crystal & symmetry & system & functional & remark & result \\
\hline
LaIr2Al2 & P4/nmm & - & r²SCAN & - & density of states within about 0.2 eV of the Fermi level 0.442 states/eV per atom \\
CaScTaIr₂ & - & (100)-oriented film, approx. thickness 9 Å, Rh instead of the outermost Ir & GGA-PBEsol & - & net moment 0.06 μB/atom \\
orthorhombic V₃Ru₅ & No. 55 & - & MACE-MPA-0 (machine-learned potential) & - & lowest optical phonon at the zone centre (negative if imaginary) 72.50 cm⁻¹ \\
Mn3Fe5 & Pmm2 & - & GGA-PBEsol & doubtful & lattice constant a 2.437 Å; lattice constant b 3.879 Å; lattice constant c 8.482 Å; density 9.198 g/cm³; mean distance to the nearest neighbour 2.393 Å; mean distance from Fe to its 12 nearest neighbours 2.417 Å \\
trigonal La₂S₂Po & No. 164 & Sb-on-Po substitution, substituted fraction x = 1/6 & PBEsol+D3(BJ) & doubtful & net spin moment of the cell 0.413 μB; largest spin moment on one atom 0.244 μB \\
SrAg3Ga & I4mm & - & LDA & - & density of states within about 0.2 eV of the Fermi level 0.463 states/eV per atom \\
Au4Ag5In & C2/m & (100) surface, 21.7 Å film & HSE & doubtful: the k-mesh, or the interpolation on it, may be too coarse & work function 4.36 eV \\
hexagonal ScInAl & No. 187 & (112̄0) surface, slab thickness = 7.0 Å & WC & doubtful: it includes the strain energy of another functional's geometry & surface energy 1.06 J/m2 \\
tetragonal La₉Ga₄ & No. 87 & - & r²SCAN & - & volume 30.8 Å³/atom \\
CsYSnCl6 & P312 & (11-20) surface, 3.6 Å film & HSE12s & doubtful: it includes the strain energy of another functional's geometry & surface energy 0.17 J/m2 \\
cubic LiSr₄B₃N₆ & No. 229 & - & HSE & - & hole mass (harmonic mean over directions) 0.732 m_e \\
triclinic In₄HfSn₂O₁₂ & No. 1 & - & MVS & - & median energy of the optical transitions 9.669 eV \\